{"formula": "Pb3HgS3Se", "sg": "Pm, monoclinic", "xc": "PBE", "CBM effective mass [m_e]": 0.39}
{"formula": "LuYAl2O6", "sg": "P4/mmm", "case": "at 8 GPa", "xc": "PBEsol", "CBM effective mass [m_e]": 0.43}
{"formula": "ordered Ge0.25Si0.75C", "sg": "P3m1, trigonal", "case": "+1.5% [0001] uniaxial strain", "xc": "GFN1-xTB (tight binding)", "CBM effective mass [m_e]": 0.60}
{"formula": "ordered MoSe0.75Te1.25", "sg": "Pm, monoclinic", "case": "(001) biaxial strain, ε = -3%", "xc": "LDA", "remark": "doubtful", "CBM effective mass [m_e]": 0.44}
{"formula": "Cd2PbSSe2", "sg": "I-4m2, tetragonal", "case": "at the lattice parameters of Cd2HgSSe2", "xc": "r2SCAN", "CBM effective mass [m_e]": 0.28}
{"formula": "Sr2HfTiO6", "sg": "Fm-3m", "case": "+2.4% biaxial strain in the (001) plane, other dimensions held", "xc": "PBEsol", "CBM effective mass [m_e]": 0.65}
{"formula": "AgHgAsS3", "sg": "Cc", "case": "-1.5% biaxial strain in the (001) plane", "xc": "LAK", "CBM effective mass [m_e]": 0.77}
{"formula": "ordered MnPS1.5Se1.5", "sg": "Cm, monoclinic", "xc": "LDA", "CBM effective mass [m_e]": 1.35}